compound & space group & method & atomic volume [A^3/atom] \\
\hline
ScHfAg & Pnma & MACE-MPA-0 (machine-learned potential) & 21.1 \\
FePt$_{3}$Ni$_{4}$ & Immm & EAM (force field) & 12.1 \\
Pd$_{5}$InSe & P4/mmm & PET-MAD-S 1.6 (machine-learned potential) & 16.6 \\
Ca2MgCu4 & I4/mcm & PET-OMAD-S (machine-learned potential) & 20.0 \\